Simulation summary

Formula & Case & Theory & Remark & Result \\
\hline
Pd–La pair (neutral atoms, isolated) & zero of energy at infinitely separated atoms, lowest electronic state obtained & scalar-relativistic CCSD(T) & not checked against measurements & interaction energy at a separation of 0.6 Å 1941.0 eV; interaction energy at a separation of 0.7 Å 1124.8 eV; interaction energy at a separation of 0.8 Å 693.8 eV; interaction energy at a separation of 0.9 Å 431.7 eV; interaction energy at a separation of 1 Å 265.3 eV; interaction energy at a separation of 1.1 Å 162.7 eV \\
cyclo[C(CH$_{2}$CH$_{3}$)(SiCl$_{2}$)CHCHCHCH](ads) → cyclo[C(CH$_{2}$CH$_{3}$)(SiCl)CHCHCHCH](ads) + Cl(ads) on the mixed Ru/Si-terminated (110) surface of CsCl-structured RuSi & - & rev-vdW-DF2 & this method missed its lab check & E$_{a}$ from the adsorbed reactant 0.58 eV \\